YScAg2Sn2(10-12) surface (P3m1, no. 156), outermost layer a half layer of Ag, subsurface Sn | r2SCAN | work function Φ 4.19 eV
SrZn11(210) surface (I41/amd, no. 141), outermost layer a half layer of Zn, subsurface Zn and 3 Zn | r2SCAN | work function Φ 3.84 eV
Tm-123 (thulium barium copper oxide), (011) face, outermost layer Ba, subsurface Cu | r2SCAN | work function Φ 2.85 eV
Y4As2TeSe(10-1) surface (P2/m, no. 10), outermost layer Y2AsTe, subsurface Y | r²SCAN+rVV10 | work function Φ 3.18 eV
auricupride (Cu3Au), (100) face, outermost layer 2 Cu, subsurface CuAu | r2SCAN | work function Φ 4.49 eV
cubic perovskite SrNbO3(100) surface, outermost layer NbO2, subsurface SrO | r2SCAN | work function Φ 1.98 eV
YRh2Si2(101) surface (I4/mmm, no. 139), outermost layer Y, subsurface Rh | r2SCAN | work function Φ 2.66 eV
Sc4ZrO(001) surface (C2/c, no. 15), outermost layer a half layer of O, subsurface Sc | r2SCAN | work function Φ 3.12 eV
antiperovskite La3InO (Pm-3m), (110) surface, ending in LaInO over 2 La | r²SCAN+rVV10 | work function Φ 2.76 eV
Mn3O(PO4)3(001) surface (P21/m, no. 11), outermost layer a half layer of O, subsurface O, 2 O, Mn, P, P, Mn, 2 O, O, 2 O, O, P, MnO2, OP, 3 O, O, 2 Mn, O, 3 O, OP, MnO2, P, O, 2 O, O, 2 O, Mn, P, P, Mn, 2 O, O, 2 O and O | r2SCAN | work function Φ 7.70 eV
Os2Al3(103) surface (I4/mmm, no. 139), outermost layer Al, subsurface Os | r2SCAN | work function Φ 4.62 eV
rocksalt yttrium monoarsenide(110) surface (Fm-3m, no. 225), outermost layer YAs, subsurface YAs | r2SCAN | work function Φ 3.83 eV
LaIrAs(101) surface (I41md, no. 109), outermost layer La, subsurface Ir | r2SCAN | work function Φ 2.61 eV
LaMg2(10-11) surface (P63/mmc, no. 194), outermost layer a half layer of Mg, subsurface Mg | r2SCAN | work function Φ 3.45 eV
SrNiRuO6 (C2), (021) surface, ending in 2 O over Ru | r²SCAN+U | work function Φ 5.57 eV
U2Ir2Sn(201) surface (P4/mbm, no. 127), outermost layer Ir, subsurface U | r2SCAN | work function Φ 3.40 eV